Formula & Space group & System & Functional & Remark & Result & measured \\
\hline
amorphous mixed oxide of indium, gallium and zinc in the atomic proportions 5:1:6 & - & O atom (bonded to 4 Zn; 2.62 Å from the defect) at an O vacancy (charge 0; the missing O was bonded to 1 In, 1 Ga and 2 Zn; nearest metals Ga at 1.7 Å, In at 1.8 Å, Zn at 1.9 Å, Zn at 2.8 Å and Zn at 2.9 Å) & DFT (r2SCAN) & not checked against measurements; a learned potential made the glass; with the core hole its sign may differ & O 1s binding energy shift in the initial-state approximation, relative to the O mean in the pristine film 0.35 eV; O 1s binding energy shift in the initial-state approximation, relative to the same atom without the defect 0.51 eV & - \\
hydroxylated monoclinic HfO$_2$(-111) surface (2.3 terminal OH/nm², 2.3 bridging OH/nm²) & - & Hf atom (in C12H30HfN3; bonded to 3 N and C, and to 2 O of the surface) of the adsorbed product of the step O-H* + Hf(NEt2)4 → O-Hf(NEt2)3* + HNEt2, surface coverage 0.76 nm⁻² & PBEsol ΔSCF on r2SCAN+rVV10 geometries & its lab check passed, but had no case like this; its calibration, in a metal, may not carry over; the product may have lower forms; less sure for a transition metal in a compound & Hf 4f7/2 BE (vs. E$_{vac}$ of the adsorbate-free surface, one-point calibration to experiment) 20.34 eV & - \\
amorphous In-Ga-Zn oxide (In:Ga:Zn = 10:1:1) & - & In atom (neighbours O at 2.13, 2.14, 2.14, 2.15 and 2.24 Å; nearest metal Ga at 3.26 Å; 5.5 Å from the defect) at an O vacancy holding one H (charge 0; as H on metal; the missing O was bonded to 3 In; nearest metals In at 2.1 Å, In at 2.1 Å, In at 3.1 Å, In at 3.7 Å and Ga at 3.7 Å) & DFT (r2SCAN) & not checked against measurements; a learned potential made the glass; it may ionize in a larger cell; this method's Ga and In couplings were 30 to 70% too small in two measured radicals; the isotropic part lacks core polarization; this form is never the stable one in HSE06 & A$_{iso}$(¹¹⁵In) 191 MHz; smallest-magnitude principal value of the ¹¹⁵In hyperfine tensor 187 MHz; ¹¹⁵In hyperfine coupling tensor principal component (intermediate in magnitude) 188 MHz; ¹¹⁵In A-tensor principal value (largest by absolute value) 197 MHz & - \\
bare Ru(0001) versus amorphous SiO2 with 4.1 OH per nm² & - & initial uptake of tricarbonyl(trimethylenemethane)ruthenium after the inhibitor benzaldehyde (100 Pa; a layer with a one-molecule gap in each cell wherever it stays), precursor at 10 Pa & transition-state theory on r2SCAN+rVV10 (no better than guessing on published processes) & this method missed its lab check on sticking probabilities; first steps on ideal surfaces, not a film's selectivity; one patch of a glass that a learned potential made; the limits are for a further step that takes 1 s or no time; the reference surface relaxed to a lower form; the slab has a lower form; this approach missed its lab check on selectivity; uptake on Ru(0001) may be too high & lower limit of the common logarithm of the Ru(0001)-to-SiO$_2$ uptake-rate ratio at 250 °C 5.6; lower limit of the common logarithm of the Ru(0001)-to-SiO$_2$ uptake-rate ratio at 350 °C 4.8; maximum log10 ratio of uptake rates, Ru(0001) over SiO$_2$, at 250 °C (upper bound) 7.1; maximum log10 ratio of uptake rates, Ru(0001) over SiO$_2$, at 350 °C (upper bound) 8.1 & - \\
cleavage of hydrogen from surface-bound SiHN(CH$_3$)$_2$, with SiN(CH$_3$)$_2$ and H both staying adsorbed, on tetragonal MoSi$_2$(112) terminated by silicon & - & - & r2SCAN+rVV10//rev-vdW-DF2 & the same calculation in rev-vdW-DF2 missed its lab check; the surface itself rearranges; a lower path, on which other bonds change too, may exist; the barrier may be too low, as DFT didn't follow the whole path & activation energy from the adsorbed reactant 0.98 eV & - \\
H_O (one H on an O site) in amorphous In-Ga-Zn oxide with In:Ga:Zn = 1:1:2 & - & defect charge +1, H bridging Zn and In at 1.65 and 2.10 Å respectively, H to nearest O 2.63 Å & DFT (r2SCAN) & a learned potential made the glass; this method's wavenumbers just missed their lab check & maximum harmonic vibrational wavenumber of H 1433 cm⁻¹; net charge on H by Bader partitioning -0.42 e & - \\
slab model of the tetragonal ZrO$_2$ (112) surface (P42/nmc, free-standing, 8 cation layers) & - & indexed to lattice parameters 3.6, 3.6 and 5.2 Å, both faces N-substituted, each with 1 × (2 N for 3 O) per 37 Å² cell & r2SCAN+rVV10 & the same calculation in HSE06 missed its lab check; it may have no barrier to the lower form; only metastable; the k-mesh can miss a band edge & ionisation energy from the bulk band edge (face with the higher vacuum level) 6.13 eV; ionization energy (IE) from the bulk VBM to the lower of the two faces' vacuum levels 5.94 eV & - \\
reaction Al(CH3)* → Al* + CH3* on Al-terminated γ-TiAl(110) & - & - & rev-vdW-DF2 & - & Al-C separation at the saddle point for the dissociating bond 2.68 Å; TS imaginary mode frequency with a frozen slab (absolute value) 127 cm⁻¹; net charge on the adsorbate at the saddle point (Bader partitioning) -0.87 e; ΔZPE‡ (forward) -0.03 eV & - \\
B2 PdCu & Pm-3m & - & RPBE & - & a 3.046 Å & a = 2.99 Å (CsCl type) \\
CaZrO$_3$ crystallized in a perovskite lattice & - & pseudomorphic (001) layer, equibiaxial strain +1%, crystal symmetry P21/m & DFT-PBEsol & not checked against measurements & E(strained) − E(stress-free) 12.8 meV per formula unit; average in-plane stress (tensile positive) 3.1 GPa & - \\
Fe in place of Ga with additional H near the interface of amorphous SiO$_2$ atop amorphous InGaZnO$_4$ in model 2 & - & z = 4.1 Å into amorphous InGaZnO$_4$, with z = 0 at interface 1 & DFT (r2SCAN) & one site in one model; an unsure charge correction; not checked against measurements & E$_{bind}$ (> 0 if bound) relative to interstitial H 5.0 Å into amorphous InGaZnO$_4$, E$_F$ at VBM (a-InGaZnO$_4$) 0.46 eV & - \\
diamond cubic elemental silicon & - & zinc–vacancy pair, ground-state configuration in each charge state & DD-r2SCAN & the spin is unsure & lowest principal value of the defect elastic dipole, q = -2, Fermi energy at the valence-band maximum (expansion positive) -11.1 eV; middle eigenvalue of the elastic dipole tensor, charge state -2, E$_F$ at the valence band maximum (positive for lattice expansion) -3.9 eV; largest principal value of the elastic dipole tensor in charge state -2 with the Fermi level at the VBM (positive for lattice expansion) -3.9 eV & - \\